Calculated properties

Within r2SCAN+rVV10, YSbI [C2/m] is found to have a mass per unit volume of 5.12 g cm⁻³, a signed distance to the hull of all other phases (positive above) of 191 meV atom⁻¹, a cohesive energy of 4.02 eV atom⁻¹ and a density of states at the Fermi level of 0.18 per eV per atom.

Ba2H6Pt [Cmce] was studied in r2SCAN, where its mass per unit volume equals 6.07 g cm⁻³, its signed distance to the hull of all other phases (positive above) equals -21 meV atom⁻¹ and its cohesive energy equals 3.31 eV atom⁻¹.

Within r2SCAN, CrDy2GeO8 [I-4m2] is found to have a mass per unit volume of 6.08 g cm⁻³ and a signed distance to the hull of all other phases (positive above) of -24 meV atom⁻¹.

Na3PO2S2 [Fmm2] was studied in r2SCAN, where its mass per unit volume equals 2.23 g cm⁻³ and its cohesive energy equals 3.97 eV atom⁻¹.

Mg(OH)I [Pnma] was studied in r2SCAN+rVV10, where its mass per unit volume equals 4.00 g cm⁻³ and its cohesive energy equals 3.76 eV atom⁻¹.

Ag3Al3O16P4 [P-1] was studied in r2SCAN, where its mass per unit volume equals 4.43 g cm⁻³, its signed distance to the hull of all other phases (positive above) equals 76 meV atom⁻¹ and its cohesive energy equals 5.30 eV atom⁻¹.

Within r2SCAN, KLi5Nb6O12 [P31m] is found to have a mass per unit volume of 5.56 g cm⁻³, a signed distance to the hull of all other phases (positive above) of 21 meV atom⁻¹ and a cohesive energy of 5.94 eV atom⁻¹.

Measurements on O5Pa2 (cubic fluorite-related, Fm-3m) find a density of 11.14 g/cm³. O5Pa2 [R-3m] was studied in PBE, where its mass per unit volume equals 9.34 g cm⁻³, its signed distance to the hull of all other phases (positive above) equals -143 meV atom⁻¹ and its cohesive energy equals 7.79 eV atom⁻¹.

Within r2SCAN, ClCu2O2Y [Cmmm] is found to have a mass per unit volume of 4.63 g cm⁻³ and a cohesive energy of 5.03 eV atom⁻¹.

NaYS2 [R-3m] was studied in r2SCAN, where its mass per unit volume equals 3.24 g cm⁻³, its signed distance to the hull of all other phases (positive above) equals -164 meV atom⁻¹ and its cohesive energy equals 4.92 eV atom⁻¹.

Within r2SCAN+D4, AlSe [R3m] is found to have a mass per unit volume of 3.50 g cm⁻³ and a signed distance to the hull of all other phases (positive above) of 9 meV atom⁻¹.

FeCoAs2 [P21/m] was studied in r2SCAN, where its mass per unit volume equals 8.15 g cm⁻³, its signed distance to the hull of all other phases (positive above) equals 100 meV atom⁻¹, its cohesive energy equals 3.92 eV atom⁻¹ and its density of states at the Fermi level equals 0.40 per eV per atom.

Cs2SeBr6 [Fm-3m] was studied in r2SCAN+rVV10, where its mass per unit volume equals 4.49 g cm⁻³, its signed distance to the hull of all other phases (positive above) equals -103 meV atom⁻¹ and its cohesive energy equals 2.57 eV atom⁻¹.

Within PBE, CsPbPd2Sn [I4mm] is found to have a mass per unit volume of 7.21 g cm⁻³, a cohesive energy of 3.14 eV atom⁻¹ and a density of states at the Fermi level of 0.43 per eV per atom.

Measurements on Al2La (Fd-3m) find a density of 4.74 g/cm³ (X-ray density). Within r2SCAN, Al2La [P4/nmm] is found to have a mass per unit volume of 4.37 g cm⁻³, a cohesive energy of 4.16 eV atom⁻¹ and a density of states at the Fermi level of 0.325 per eV per atom.

Within r2SCAN, LaIrZnSnGe [P4/nmm] is found to have a mass per unit volume of 9.19 g cm⁻³, a signed distance to the hull of all other phases (positive above) of -2 meV atom⁻¹, a cohesive energy of 4.64 eV atom⁻¹ and a density of states at the Fermi level of 0.35 per eV per atom.